pristine Co(0001) compared to a-HfO2 with a surface OH density of 6.7 per nm², initial uptake of MoO2Cl2 with no inhibitor, precursor at 10 Pa by transition-state theory on rev-vdW-DF2//r²SCAN+rVV10 (no better than guessing on published processes) (remark: this method missed its lab check on sticking probabilities; first steps on ideal surfaces, not a film's selectivity; one patch of a glass that a learned potential made; this approach missed its lab check on selectivity; uptake on Co(0001) may be too high) => log10 of the Co(0001)/HfO2 uptake rate ratio at 250 °C 0.0, log10 of the Co(0001)/HfO2 uptake rate ratio at 400 °C 0.1